Computed values

* bare TiN (100) substrate, surface Ti atom (bonded to 5 N, and to Cl of the adsorbate; level with the adsorbate-free surface's top heavy atom; one of 5 alike) beside the adsorbed product of the step WCl5 → WCl4* + Cl*, adsorption density 0.86 nm⁻²: RPBE ΔSCF on r2SCAN+rVV10 geometries (remark: its lab check passed, but had no case like this; may be in another magnetic state; the product may have lower forms) Ti 2p3/2 binding energy shift relative to the substrate peak 0.18 eV
* clean anatase TiO2(101) surface, surface Ti atom (bonded to 5 O, and to O of the adsorbate; 0.7 Å below the adsorbate-free surface's top heavy atom) beside intact adsorbed EtCOOH, adsorption density 0.86 nm⁻²: r2SCAN ΔSCF on r2SCAN+rVV10 geometries (remark: less sure for a transition metal in a compound) Ti 2p3/2 binding energy shift relative to the substrate peak 0.13 eV, Ti 2p3/2 core-level shift excluding final-state screening, relative to the same line of the substrate -0.05 eV, screening component of the substrate-referenced titanium 2p3/2 binding-energy shift 0.18 eV
* pristine C54 TiSi2(001), Ti atom (bonded to 4 Br, and to 2 Si and 2 Ti of the surface) of intact adsorbed TiBr4, adsorption density 0.64 nm⁻²: RPBE ΔSCF on r2SCAN+rVV10 geometries (remark: not checked against measurements; the thin slab distorts; the surface is metastable, as it has a lower form; partly dissociated, with a bond stretched by over 18%; less sure for a transition metal in a compound) XPS chemical shift of Ti 2p3/2 vs. Ti bonded to 4 Br in TiBr4(g) (adsorbate-free surface work function added) -5.76 eV